Computed values

crystal & space group & theory & r²SCAN coefficient of thermal expansion along the direction of lowest expansion at 300 K [ppm/°C] & maximum directional CTE α_max (r2SCAN, 300 K) [ppm/°C] \\
\hline
Ti8GeSi7 & P-1 & r2SCAN & 7.0 & 9.4 \\